First-principles data

Task: estimate the PET-MAD-S 1.6 (machine-learned potential) result for Hf4NbN5 in I4/mmm.
Answer: B0 232 GPa

Q: What does LAK give for K2VPO6 in Fm-3m (at 9 GPa)?
A: The calculated VBM–CBM gap is 0.84 eV.

Q: What does HSE06@PBE give for CdZnS2 in P3m1 (-0.5% biaxial strain in the (0001) plane)?
A: The calculated direct band gap is 2.347 eV.

Q: What does LDA give for Ge5Si2C in P3m1 (+1% biaxial strain in the (0001) plane)?
A: The εzz (z normal to the (0001) plane) is -0.373 %.